cubic HfO6Pb2Ti [Fm-3m] was studied in DFT (PBE), where its electron band mass equals 0.80 m_0.

monoclinic Mo2S3Se [C2/m] (ε_biax = -0.8% in the (100) plane) was studied in GFN1-xTB (tight binding), where its electron band mass equals 1.11 m_0.